Y3Mg3Zn2Al in #189 was studied in DFT (r2SCAN), where its calculated band gap equals 0.00 eV.
Within DFT (r2SCAN), LaIr2Sn4 in Pnma is found to have a calculated band gap of 0.00 eV.
Within r2SCAN+rVV10, UAs2S6 in #84 is found to have a calculated band gap of 0.82 eV.
C14H13Cl2NO3 in #2 was studied in hybrid DFT (HSE06), where its calculated band gap equals 3.31 eV.
Within hybrid DFT (HSE06), K4Mn3F12 in #141 is found to have a calculated band gap of 2.93 eV.
silver neptunyl(V) selenite in #2 was studied in r2SCAN+U, where its calculated band gap equals 2.48 eV.
trilithium hexafluorogallate in #33 was studied in hybrid DFT (HSE06), where its calculated band gap equals 9.31 eV.
Nb3Te5 in #1 was studied in hybrid DFT (HSE06), where its calculated band gap equals 0.00 eV.
Within hybrid DFT (HSE06), Nd3WO6(BO3) in #173 (remark: 4f levels left out) is found to have a calculated band gap of 4.89 eV.
Within r2SCAN+U, NaMn2CrF8 in #65 is found to have a calculated band gap of 2.59 eV.
K4RuH6 in #167 was studied in hybrid DFT (HSE06), where its calculated band gap equals 2.27 eV.
Sr3CaGe2 in Ibam was studied in hybrid DFT (HSE06), where its calculated band gap equals 0.76 eV.